Calculated properties

At the PBE0-D3(BJ) on a saddle from the learned potential OrbMol-v2 level, the abstraction reaction SiHCl3 + Br → SiCl3 + HBr in the gas phase (remark: not checked against measurements; DFT didn't confirm this saddle) shows a relative electronic energy of the doublet TS (separated reactants = 0) of -13.3 kJ mol⁻¹.
At the PW6B95-D3(BJ) on a saddle from the learned potential OrbMol-v2 level, the gas-phase ligand-exchange reaction WOF4 + TiCl4 → WOClF3 + TiCl3F (remark: not checked against measurements; DFT didn't confirm this saddle) shows a zero-point-exclusive TS energy relative to the reactants at infinite separation (S = 0 path, elementary step 2 of 2) of -22.1 kJ mol⁻¹.
According to PW6B95-D3(BJ) on a saddle from the learned potential OrbMol-v2, the gas-phase ligand-exchange reaction MoBr4 + BCl3 → MoBr3Cl + BBrCl2 (remark: not checked against measurements; DFT didn't confirm this saddle) has a triplet-path energy of transition state 1 of 2 relative to the isolated reactants (electronic, no ZPE) of 5.3 kJ mol⁻¹.
At the ωB97M-V on a saddle from the learned potential OrbMol-v2 level, PtF6 + CH3CH(CH3)OH → Pt(CH3CH(CH3)O)F5 + HF (protonolysis, gas phase) (remark: not checked against measurements; DFT didn't confirm this saddle; strong spin-orbit coupling is left out) shows a triplet-path energy of transition state 1 of 2 relative to the isolated reactants (electronic, no ZPE) of -54.5 kJ mol⁻¹.